## 2H-molybdenum(IV) sulfide in P6_3/mmc, #194, under 2 GPa pressure
rev-vdW-DF2 results
H − H(1T): -265.5 meV/atom